r2SCAN+rVV10 gives the reaction SiHCl3(g) + H* → SiHCl2* + HCl(g) (exchange with a surface group; the two bonds swap partners) at a surface Si atom on hydrogen-terminated Si(111) surface (1.15 nm² cell) (remark: its k-points omit Γ, so the gap may be too wide) a lowest unoccupied level of the slab (after the step, with any gaseous product gone, relative to vacuum) of -4.00 eV.